Formula	Symmetry	System	Functional	Remark	Result
LuS2	C2/m	-	r²SCAN	-	static dielectric constant κ 11.3
BaHgAsH	P4/nmm	-0.5% (001) biaxial strain	PET-MAD-S 1.6 (machine-learned potential)	-	lowest q = 0 optical phonon frequency ν_opt (minus sign if imaginary) 38.66 cm-1
Na3AgBr3I	Pm-3m	-	vdW-DF-cx	doubtful: the cell and its end members may not have kept one structure	alloy formation enthalpy from the Pm-3m parent compounds Na4Br3I and Ag4Br3I 31.91 meV per atom
Ga2Al4N5P	P3m1	-	r²SCAN	-	D(E) averaged from about 0.4 eV below to about 0.4 eV above E_F 0.043 states/eV per atom
InGa4P3As2	I-4m2	-	r²SCAN	-	mean atomic volume 22.2 Å3/atom
LiGaSi2O6	C222	-	r²SCAN	-	hole conductivity effective mass (directional harmonic mean) 2.519 m₀
Ag2BiGaTe4	I-4	-	LDA	-	ΔH_f -0.07 eV/atom
MgNi2Al	P4/mmm	-	LDA	without LO-TO splitting	highest optical phonon frequency at Γ 370 cm-1
Y2S2Se	Immm	-	HSEsol	-	calculated E_g 2.67 eV
SrCdSn2P4	I-4	-	HSE	-	calculated minimum vertical band gap 0.984 eV
FeIrSi2	P4/mmm	-	MACE-MPA-0 (machine-learned potential)	doubtful: it relaxed to a cell whose proportions differ from the given one's by over 8%	ΔH_f -0.36 eV/atom
Mg2Cd3S3Se2	R3m	-3% biaxial strain in the (0001) plane	PET-MAD-S 1.6+D3(BJ) (machine-learned potential)	without LO-TO splitting	highest optical phonon frequency at Γ 389 cm-1